rock-salt CsCl [Fm-3m] was studied in DFT-PBE, where its E_form equals -2.01 eV per atom. In experiments on CsCl (Pm-3m), the formation enthalpy is -442.8 kJ/mol (298 K).

Li₂MnF₄ [Fd3̄m] was studied in r2SCAN+U, where its E_form equals -3.02 eV per atom.